According to DFT (PBE), La2CI2 [P-3m1] has a volume per atom of 34.7 Å3/atom.
At the r2SCAN linear response level, rhombohedral CoMnS2 [R3m] (transition: Néel) shows a Curie-Weiss temperature from linear response of -1052 K.
According to r2SCAN meta-GGA, hexagonal Na3La3SnGe2 [P-62m] has a magnetic moment per atom of 0.00 μB/atom.
According to r2SCAN meta-GGA, tetragonal NdAc [P4/mmm] has a ρ of 7.67 g/cc, a ΔE vs. competing phases of 22 meV atom⁻¹ and an electronic DOS g(EF) of 1.29 per eV per atom.
At the HSE06 hybrid DFT level, orthorhombic nickel orthoborate [Pnnm] shows a theoretical energy band gap of 4.89 eV.
According to HSE06 hybrid DFT, rhombohedral lead hexafluorosilicate [R-3m] has a theoretical energy band gap of 7.71 eV.
According to r2SCAN meta-GGA, β-LiSn [I41/amd] has a heat of formation of -0.33 eV atom⁻¹. Experiment gives LiSn (ζ) a formation enthalpy of -70.2 kJ/mol, or -0.364 eV/atom.
According to r2SCAN with spin-orbit coupling, tetragonal AgCd2InSe4 [I-4] has a r2SCAN valence-band split-off energy of 0.239 eV, a VB-edge spin splitting Δv from r2SCAN of 0.000 meV, a r2SCAN Rashba coefficient αR at the valence band maximum of 0.04 eV Å, a spin splitting at the bottom of the conduction band with the r2SCAN meta-GGA of 0.000 meV and a Rashba coupling strength αR at the bottom of the conduction band in r2SCAN of 0.03 eV Å.
According to r2SCAN+rVV10, Tl4GdTe3 [I4/mcm] has a theoretical energy band gap of 0.00 eV.
According to r2SCAN meta-GGA, cubic ScHfRh2 [Fm-3m] has a volume per atom of 16.9 Å3/atom.
According to r2SCAN+rVV10, rhombohedral VBrF [R-3m] has a magnetic moment per atom of 0.00 μB/atom.
According to r2SCAN meta-GGA, hexagonal YAuCd [P-62m] has a modulus of elasticity in shear of 25 GPa and a modulus of elasticity in tension of 70 GPa.
At the r2SCAN meta-GGA level, trigonal SrEu2Cl6 [P-3] shows a ρ of 4.31 g/cc, a ΔE vs. competing phases of 24 meV atom⁻¹ and a cohesive energy Ec of 4.31 eV atom⁻¹.
At the r2SCAN+rVV10 level, Li2Si5B50O18 [P1] shows a bulk modulus B0 of 121 GPa.
According to r2SCAN+D4, triclinic silver hexathiohypodiphosphate [P-1] has a theoretical smallest direct gap of 1.70 eV.
At the r2SCAN+U level, Rb2NaMnBr6 [I4/m] shows a theoretical smallest direct gap of 0.43 eV.
According to r2SCAN meta-GGA, orthorhombic ScCoP [Pnma] has a max. atomic moment of 0.99 μB, a volume magnetization μ0M of 0.25 T, an absolute spin polarisation at the Fermi level of 13 % and an energy by which FM order is favored over the best competing order of 29 meV per magnetic atom.
According to derived from G0W0 with the Wannier-Mott model (from r2SCAN), orthorhombic indium(I) bromide [Cmcm] has a theoretical absolute deviation of the optical gap from 3.1 eV of 1.31 eV.
At the HSE06 hybrid DFT level, orthorhombic rubidium lead trichloride [Cmcm] shows a theoretical smallest direct gap of 4.88 eV.
According to r2SCAN+rVV10, tetragonal CsAuICl2 [I4/mmm] has a magnetic moment per atom of 0.00 μB/atom.
At the r2SCAN+rVV10 level, orthorhombic rubidium tetraselenotungstate [Pnma] shows a volume per atom of 33.0 Å3/atom.
At the r2SCAN+U level, cubic Cs2PbMnCl6 [Fm-3m] shows a volume per atom of 31.2 Å3/atom.
At the r2SCAN meta-GGA level, tetragonal MnCoSi [P4/nmm] shows a magnetic moment per atom of 0.00 μB/atom.
At the DFT (PBE) level, monoclinic K2Ag2SnSe4 [P2/c] shows a magnetic moment per atom of 0.00 μB/atom.